Computed values

We ran r2SCAN on HfTi₂SiO₈ (No. 47) and found that its formation energy is -3.23 eV/atom.